DFT results

formula  symmetry  system  functional  mean electron mass [electron masses]
ordered Cs0.5Rb0.5PbF3  #123  -  PBE+D3(BJ)  0.46
InSc2YN4  #25  (001) biaxial strain, ε = -2%  DFT (r2SCAN)  0.30
ordered InSe0.5S0.5  #156  pressure: 4.5 GPa  PBE+D3(BJ)  0.10
Cu7InO4  #166  -  PBE+U+D3(BJ)  0.25